DFT results

Compound	Symmetry	System	Method	Result
trigonal GaIn2P2Sb	P3m1, trigonal	sheared by +4.5% between the [0001] and [11-20] axes	PBE+D3(BJ)	E_strained − E_unstrained 4.025 meV atom⁻¹; τ_shear 1.058 GPa
tetragonal SnHf2SiO8	I-4m2, tetragonal	+3% (100) biaxial strain	MACE-MPA-0+D3(BJ) (machine-learned potential)	E_strained − E_unstrained 23.07 meV atom⁻¹; average in-plane stress (tensile positive) 9.488 GPa